First-principles data

r2SCAN predicts that a Hf-on-Ti substitution (HfTi) in TiCoNiGa [F-43m] (1 in 8) has a substitutional energy of 0.25 eV. PET-OMAD-S (machine-learned potential) gives an Al-on-Ge substitution (AlGe) (site 2 of 4) in Sn3Ge4 [R-3m] (1 in 24) a substitutional energy of 0.43 eV. LDA gives an As-on-N substitution (AsN) (site 2 of 3) in α-P3N5 [C2/c] (1 in 20) (remark: doubtful: it includes the strain energy of another functional's geometry) a substitutional energy of 4.19 eV. r2SCAN gives a Zn-on-Tl substitution (ZnTl) in Tl2ZrBr6 [C2/m] (1 in 8) a substitutional energy of 2.21 eV.